| Crystal | Symmetry | Case | Method | Remark | Isotropic ²⁷Al hyperfine coupling a [MHz] | Axial ²⁷Al hyperfine coupling b (A∥ = a + 2b) [MHz] |
|---|---|---|---|---|---|---|
| θ-Al2O3 | - | vacancy-Hf pair (V_Al–Hf_Al), charge -1, spin 1/2, on the Al site with 4 O at a mean 1.77 Å and the Al site with 6 O at a mean 1.93 Å, about Cs symmetry, nucleus: Al with 4 O at 1.75 to 1.79 Å, 4.33 Å from the atom with the most spin, mean of 2 alike | DD-PBE0 on HSE06 geometries | the isotropic part lacks core polarization | 0.74 | 0.34 |
| wurtzite AlN | P63mc | Ga on Al's site next to a vacancy of Al, charge -1, spin 1, about C1 symmetry, nucleus: Al with 4 N at 1.87 to 1.90 Å, 1.87 Å from the atom with the most spin | PBEsol on HSE06 geometries | the isotropic part lacks core polarization | -11.0 | 0.49 |